First-principles data

## SrSbO3 in C2/m
TASK results
computed energy band gap: 1.58 eV